{"compound": "As5 B4 Ga2 In2 P3", "space_group": "P1", "method": "r2SCANh", "remark": "doubtful: it includes the strain energy of another functional's geometry", "mixing energy relative to InGaB2As4 and InGaB2P4 in the Cm structure [meV/atom]": -2.162}
{"compound": "As1 B4 Ga2 In2 P7", "space_group": "P1", "method": "r2SCAN", "remark": "doubtful: it includes the strain energy of another functional's geometry", "mixing energy relative to InGaB2As4 and InGaB2P4 in the Cm structure [meV/atom]": -6.738}